Computed values

Formula; Space group; System; Theory; Density of states N(E) averaged over approximately EF ± 0.2 eV [states/eV per atom]
Au6ZnGa; Cmmm; +0.75% shear strain between [010] and [100]; BLYP; 0.289